Calculated properties

| Compound | Space group | Case | Method | Remark | Result |
|---|---|---|---|---|---|
| TaCu5(110) slab | P4/mmm | slab thickness = 7.7 Å | r2SCAN | - | average nearest-neighbor distance ⟨dNN⟩ 2.481 Å; film thickness (nucleus to nucleus) 5.766 Å; minimum distance between any two atoms 2.432 Å |
| Sr2IrCuO6 | I4/m | (100) surface, 8.0 Å film | r2SCAN | not the ground state | average nearest-neighbor distance ⟨dNN⟩ 2.001 Å; film thickness (nucleus to nucleus) 7.456 Å; minimum distance between any two atoms 1.796 Å |
| La3NTeSe | P21/m | (110) surface, 7.6 Å film | r2SCAN | - | average nearest-neighbor distance ⟨dNN⟩ 2.635 Å; film thickness (nucleus to nucleus) 7.038 Å; minimum distance between any two atoms 2.126 Å |
| AcZnAsO | P4/nmm | (101) surface, 3.8 Å film | HSE06 | - | average nearest-neighbor distance ⟨dNN⟩ 2.381 Å; film thickness (nucleus to nucleus) 2.183 Å; minimum distance between any two atoms 2.329 Å |
| InB3N4(11-20) slab | P3m1 | slab thickness = 5.5 Å | HSE06 | doubtful: the cells may differ in a second way, such as a distortion that only some of them made, so their differences needn't come from the stated change | average nearest-neighbor distance ⟨dNN⟩ 1.509 Å; film thickness (nucleus to nucleus) 5.531 Å |
| HfZr2Ru3(10-10) slab | P-3m1 | slab thickness = 7.9 Å | r2SCAN | - | average nearest-neighbor distance ⟨dNN⟩ 2.651 Å; film thickness (nucleus to nucleus) 6.436 Å; minimum distance between any two atoms 2.595 Å |
| TiVGe(100) slab | Pnma | slab thickness = 13.2 Å | r2SCAN | - | average nearest-neighbor distance ⟨dNN⟩ 2.515 Å; film thickness (nucleus to nucleus) 11.86 Å; minimum distance between any two atoms 2.391 Å |
| CaPdIn2(001) slab | Cmcm | slab thickness = 3.9 Å | r2SCAN | - | average nearest-neighbor distance ⟨dNN⟩ 2.819 Å; film thickness (nucleus to nucleus) 2.906 Å; minimum distance between any two atoms 2.777 Å |